Within PBEsol+D3(BJ), ordered Cd0.25Mg0.75Te (space group Pmm2, No. 25) is found to have a volume of 32.3 A^3/atom.

Within r²SCAN, SrMg4S2O3 (space group Cm) is found to have an ε_s of 9.6.